Formula  Case  Theory  Remark  Result
otherwise hydrogen-terminated Si(110) surface  reaction SiH4(g) → SiH3* + H* (dissociative adsorption) at two bonded surface atoms (bare Ge and bare Ge), slab model with a 1.25 nm² lateral cell  transition-state theory on HSE06-D3(BJ)//r2SCAN+rVV10  r2SCAN+rVV10 missed its lab check on barriers  base-10 logarithm of the rate constant (s⁻¹) at 800 °C, with the adsorbed state as the initial state 8.2; base-10 logarithm of the rate constant (s⁻¹) at 1000 °C, with the adsorbed state as the initial state 8.8
the reaction Ti(N(CH3)2)2* → Ti(CH3NCH2)(N(CH3)2)* + H* on Al-terminated γ-TiAl(110)  -  harmonic transition-state theory on RPBE//rev-vdW-DF2  the barrier may be too low, as DFT didn't follow the whole path  log10 of the backward rate constant in site⁻¹ s⁻¹ at 300 °C and unit coverages 6.9